Computed values

With r2SCAN meta-GGA, we obtain for substitutional Al on the Hf site in amorphous Hf41Si11N48 (mean over sites) (remark: not checked against measurements; a learned potential made the glass; some hops differ from the host atom's; some hops end in hardly any well; sites were chosen for an easy hop of the host's atom) a vacancy-hop activation energy relative to Hf self-diffusion (migration barrier difference minus binding energy) of -1.09 eV.
Calculations on Ag on Hf's site in amorphous Hf41Si11N48 (mean over sites) with PBEsol on r²SCAN geometries (remark: not checked against measurements; a learned potential made the glass; some hops end in hardly any well; some hops differ from the host atom's; sites were chosen for an easy hop of the host's atom) yield a vacancy-hop activation energy relative to Hf self-diffusion (migration barrier difference minus binding energy) of -1.10 eV.